Calculated properties

With rev-vdW-DF2, we obtain for adsorbed BHOC(CH3)(CHC(CH3)(O)) on Ir(100) a net charge of the adsorbed species by Bader analysis of -0.23 e, a ΔWF on adsorption, 1.19 nm² per adsorbate of -0.74 eV and a harmonic ν_max of the adsorbate of 3051 cm-1.